Relaxed structures from a DFT study of MeOH adsorbed on bare Si(111), with adatoms and rest atoms (2×2)

They can include metastable forms and reference structures, such as a clean host or a free molecule. Learned potentials proposed many of the starting structures, and made any amorphous part.

A slab (CH16OSi75), relaxed in r2SCAN+rVV10 with the first 36 atoms held:
93
Lattice="13.3149 0 0 -6.6574 11.531 0 0 0 27" pbc="T T F"
H 2.221 0.004 5
H 8.894 0.004 5.002
H 5.543 1.939 5.002
H 12.199 1.91 5.002
H 2.236 3.848 5.002
H 8.879 3.847 5
H -1.115 5.782 5.002
H 5.541 5.754 5.002
H -4.421 7.691 5.002
H 2.221 7.691 5
H -1.116 9.598 5.002
H 5.543 9.626 5.002
Si 2.219 0 6.497
Si 8.877 0 6.497
Si -1.11 1.922 6.497
Si 5.548 1.922 6.497
Si 2.219 3.844 6.497
Si 8.877 3.844 6.497
Si -1.11 5.766 6.497
Si 5.548 5.766 6.497
Si -4.438 7.687 6.497
Si 2.219 7.687 6.497
Si -1.11 9.609 6.497
Si 5.548 9.609 6.497
Si 0 0 7.282
Si 6.657 0 7.282
Si 3.329 1.922 7.282
Si 9.986 1.922 7.282
Si 0 3.844 7.282
Si 6.657 3.844 7.282
Si -3.329 5.766 7.282
Si 3.329 5.766 7.282
Si 0 7.687 7.282
Si 6.657 7.687 7.282
Si -3.329 9.609 7.282
Si 3.329 9.609 7.282
Si 0.072 -0.001 9.628
Si 3.296 1.859 9.629
Si 9.954 1.987 9.63
Si 6.729 3.848 9.629
Si 9.954 5.71 9.616
Si 3.29 5.827 9.63
Si 0.07 7.689 9.615
Si 3.289 9.55 9.63
Si -3.36 9.667 9.616
Si 6.659 0.002 9.671
Si 0.001 3.846 9.671
Si 6.658 7.689 9.669
Si -2.215 7.688 10.05
Si 11.096 0.001 10.067
Si 4.439 3.845 10.067
Si 1.103 1.935 10.519
Si 7.761 1.913 10.521
Si -2.203 3.851 10.52
Si 1.097 5.757 10.523
Si 7.764 5.782 10.517
Si 4.453 7.689 10.517
Si 1.097 9.622 10.523
Si 7.764 9.596 10.517
Si -2.203 11.527 10.52
Si 11.096 0.007 12.339
Si 4.44 3.849 12.339
Si -2.219 7.693 12.282
Si 1.182 1.804 12.927
Si 7.838 2.048 12.93
Si 10.957 3.86 12.926
Si 7.848 5.658 12.92
Si 1.169 5.896 12.93
Si 4.296 7.692 12.923
Si 1.169 9.486 12.93
Si -5.469 9.725 12.919
Si -2.357 11.523 12.925
Si 5.501 5.679 13.447
Si 5.5 9.705 13.447
Si 12.15 1.838 13.452
Si 5.491 2.014 13.452
Si 2.325 3.853 13.452
Si -1.185 5.896 13.472
Si -4.291 7.691 13.463
Si -1.186 9.485 13.473
Si 2.324 11.529 13.452
Si 8.878 3.855 14.031
Si 2.219 7.691 14.034
Si -4.438 11.529 14.028
Si 11.097 0.001 14.733
Si 4.439 3.849 14.733
Si -2.227 7.69 14.738
O -2.417 7.705 16.735
H -2.963 9.675 16.846
H -4.336 8.545 16.909
H -2.714 6.828 17.021
C -3.32 8.732 17.254
H -3.251 8.727 18.339

A slab (CH16OSi75), relaxed in r2SCAN+rVV10 with the first 36 atoms held:
93
Lattice="13.3149 0 0 -6.6574 11.531 0 0 0 27" pbc="T T F"
H 2.221 0.004 5
H 8.894 0.004 5.002
H 5.543 1.939 5.002
H 12.199 1.91 5.002
H 2.236 3.848 5.002
H 8.879 3.847 5
H -1.115 5.782 5.002
H 5.541 5.754 5.002
H -4.421 7.691 5.002
H 2.221 7.691 5
H -1.116 9.598 5.002
H 5.543 9.626 5.002
Si 2.219 0 6.497
Si 8.877 0 6.497
Si -1.11 1.922 6.497
Si 5.548 1.922 6.497
Si 2.219 3.844 6.497
Si 8.877 3.844 6.497
Si -1.11 5.766 6.497
Si 5.548 5.766 6.497
Si -4.438 7.687 6.497
Si 2.219 7.687 6.497
Si -1.11 9.609 6.497
Si 5.548 9.609 6.497
Si 0 0 7.282
Si 6.657 0 7.282
Si 3.329 1.922 7.282
Si 9.986 1.922 7.282
Si 0 3.844 7.282
Si 6.657 3.844 7.282
Si -3.329 5.766 7.282
Si 3.329 5.766 7.282
Si 0 7.687 7.282
Si 6.657 7.687 7.282
Si -3.329 9.609 7.282
Si 3.329 9.609 7.282
Si 0.059 0.002 9.618
Si 3.297 1.861 9.625
Si 9.951 1.982 9.619
Si 6.731 3.84 9.631
Si 9.953 5.706 9.626
Si 3.298 5.83 9.628
Si 0.074 7.695 9.631
Si 3.293 9.551 9.619
Si -3.36 9.674 9.625
Si 6.656 0.002 9.678
Si 0 3.848 9.666
Si 6.657 7.686 9.666
Si 11.085 0.001 10.066
Si 4.44 3.845 10.068
Si -2.218 7.689 10.066
Si 4.448 0.002 10.534
Si 1.105 1.935 10.498
Si 7.767 1.905 10.53
Si -2.204 3.845 10.514
Si 1.104 5.756 10.515
Si 7.761 5.779 10.517
Si 4.454 7.693 10.521
Si 1.109 9.63 10.53
Si 7.762 9.599 10.497
Si 11.103 0.004 12.31
Si 4.455 3.848 12.339
Si -2.202 7.698 12.337
Si 1.175 1.817 12.893
Si 7.853 2.033 12.944
Si 10.959 3.844 12.913
Si 7.846 5.645 12.922
Si 1.188 5.893 12.921
Si 4.303 7.703 12.924
Si 1.197 9.503 12.943
Si -5.483 9.72 12.891
Si 4.297 0.005 12.952
Si 12.153 1.822 13.426
Si 2.334 3.847 13.442
Si 5.5 5.684 13.447
Si -1.158 5.858 13.444
Si -4.322 7.691 13.442
Si 5.501 9.726 13.447
Si 9.043 0.002 13.477
Si 5.504 2.021 13.466
Si -1.152 9.52 13.465
Si 2.181 0.001 14.008
Si 8.887 3.849 14.032
Si 2.227 7.688 14.035
Si 4.441 3.856 14.734
Si -2.218 7.683 14.733
Si 11.288 0.011 14.784
H -6.485 11.319 15.966
O 12.64 0.027 16.405
H -0.155 2.056 16.377
C -0.48 1.291 17.085
H 11.875 1.564 17.515
H 0.262 1.155 17.869

A slab (CH16OSi75), relaxed in r2SCAN+rVV10 with the first 36 atoms held:
93
Lattice="13.3149 0 0 -6.6574 11.531 0 0 0 27" pbc="T T F"
H 2.221 0.004 5
H 8.894 0.004 5.002
H 5.543 1.939 5.002
H 12.199 1.91 5.002
H 2.236 3.848 5.002
H 8.879 3.847 5
H -1.115 5.782 5.002
H 5.541 5.754 5.002
H -4.421 7.691 5.002
H 2.221 7.691 5
H -1.116 9.598 5.002
H 5.543 9.626 5.002
Si 2.219 0 6.497
Si 8.877 0 6.497
Si -1.11 1.922 6.497
Si 5.548 1.922 6.497
Si 2.219 3.844 6.497
Si 8.877 3.844 6.497
Si -1.11 5.766 6.497
Si 5.548 5.766 6.497
Si -4.438 7.687 6.497
Si 2.219 7.687 6.497
Si -1.11 9.609 6.497
Si 5.548 9.609 6.497
Si 0 0 7.282
Si 6.657 0 7.282
Si 3.329 1.922 7.282
Si 9.986 1.922 7.282
Si 0 3.844 7.282
Si 6.657 3.844 7.282
Si -3.329 5.766 7.282
Si 3.329 5.766 7.282
Si 0 7.687 7.282
Si 6.657 7.687 7.282
Si -3.329 9.609 7.282
Si 3.329 9.609 7.282
Si 0.07 0.006 9.625
Si 3.291 1.865 9.624
Si 9.956 1.99 9.631
Si 6.728 3.847 9.626
Si 9.954 5.707 9.619
Si 3.288 5.828 9.631
Si 0.07 7.688 9.619
Si 3.291 9.552 9.628
Si -3.356 9.662 9.618
Si 6.662 0.002 9.666
Si 0.002 3.844 9.678
Si 6.657 7.687 9.666
Si 11.096 0.002 10.068
Si 4.438 3.846 10.066
Si -2.212 7.679 10.067
Si 4.452 0.003 10.495
Si 1.106 1.931 10.533
Si 7.761 1.912 10.516
Si -2.201 3.854 10.53
Si 1.095 5.757 10.53
Si 7.762 5.78 10.514
Si 4.453 7.69 10.515
Si 1.1 9.622 10.52
Si 7.761 9.601 10.497
Si 11.094 0.02 12.338
Si 4.431 3.86 12.337
Si -2.216 7.697 12.312
Si 4.315 0.007 12.888
Si 7.838 2.053 12.922
Si 10.961 3.868 12.944
Si 7.842 5.651 12.914
Si 1.164 5.897 12.944
Si 4.293 7.696 12.92
Si 1.171 9.489 12.923
Si -5.485 9.72 12.891
Si 1.183 1.804 12.952
Si 8.978 0.003 13.447
Si 5.492 2.025 13.442
Si 5.498 5.684 13.444
Si -4.319 7.696 13.426
Si -1.18 9.518 13.445
Si 5.492 9.711 13.442
Si 12.148 1.84 13.466
Si 2.326 3.855 13.465
Si -1.189 5.913 13.479
Si 8.872 3.853 14.033
Si 2.219 7.697 14.035
Si -4.415 11.501 14.003
Si 11.089 0 14.734
Si 4.447 3.851 14.733
Si -2.323 7.862 14.787
H -3.245 9.907 15.926
H 8.269 8.491 16.347
O -3.03 9.06 16.382
C -4.229 8.613 17.061
H -3.989 7.657 17.519
H -4.493 9.343 17.823

A slab (CH16OSi75), relaxed in r2SCAN+rVV10 with the first 36 atoms held:
93
Lattice="13.3149 0 0 -6.6574 11.531 0 0 0 27" pbc="T T F"
H 2.221 0.004 5
H 8.894 0.004 5.002
H 5.543 1.939 5.002
H 12.199 1.91 5.002
H 2.236 3.848 5.002
H 8.879 3.847 5
H -1.115 5.782 5.002
H 5.541 5.754 5.002
H -4.421 7.691 5.002
H 2.221 7.691 5
H -1.116 9.598 5.002
H 5.543 9.626 5.002
Si 2.219 0 6.497
Si 8.877 0 6.497
Si -1.11 1.922 6.497
Si 5.548 1.922 6.497
Si 2.219 3.844 6.497
Si 8.877 3.844 6.497
Si -1.11 5.766 6.497
Si 5.548 5.766 6.497
Si -4.438 7.687 6.497
Si 2.219 7.687 6.497
Si -1.11 9.609 6.497
Si 5.548 9.609 6.497
Si 0 0 7.282
Si 6.657 0 7.282
Si 3.329 1.922 7.282
Si 9.986 1.922 7.282
Si 0 3.844 7.282
Si 6.657 3.844 7.282
Si -3.329 5.766 7.282
Si 3.329 5.766 7.282
Si 0 7.687 7.282
Si 6.657 7.687 7.282
Si -3.329 9.609 7.282
Si 3.329 9.609 7.282
Si 3.297 1.86 9.628
Si 9.954 1.984 9.626
Si 6.731 3.851 9.631
Si 9.951 5.708 9.619
Si 3.297 5.829 9.625
Si 0.059 7.689 9.618
Si 3.297 9.548 9.625
Si -3.364 9.67 9.619
Si -6.584 11.527 9.631
Si 6.657 0.004 9.666
Si 0 3.843 9.666
Si 6.656 7.689 9.678
Si 11.097 0 10.066
Si 4.439 3.845 10.068
Si -2.231 7.689 10.065
Si 1.104 1.935 10.515
Si 7.761 1.912 10.517
Si -2.205 3.846 10.514
Si 1.105 5.756 10.498
Si 7.766 5.786 10.53
Si 4.448 7.688 10.534
Si 1.105 9.623 10.497
Si 7.766 9.592 10.53
Si -2.204 11.529 10.52
Si 11.112 0.001 12.337
Si 4.455 3.852 12.338
Si -2.212 7.694 12.309
Si 1.189 1.8 12.92
Si 7.843 2.048 12.922
Si 10.959 3.852 12.914
Si 7.854 5.66 12.944
Si 1.173 5.876 12.893
Si 1.176 9.504 12.891
Si -5.463 9.722 12.943
Si -2.355 11.524 12.923
Si 4.297 7.691 12.952
Si 8.992 0.003 13.442
Si 12.158 1.837 13.444
Si 5.498 2.011 13.447
Si 2.334 3.846 13.442
Si -1.164 5.874 13.427
Si -1.156 9.5 13.447
Si 5.505 5.674 13.466
Si -4.272 7.691 13.477
Si 5.503 9.707 13.465
Si 2.226 0.004 14.035
Si 8.886 3.844 14.033
Si 2.18 7.691 14.008
Si 11.097 0.011 14.733
Si 4.44 3.837 14.734
Si -2.029 7.684 14.783
H 0.165 7.904 15.974
H -0.172 5.636 16.388
O -0.685 7.667 16.409
C -0.496 6.403 17.093
H -1.458 6.135 17.52
H 0.244 6.539 17.879
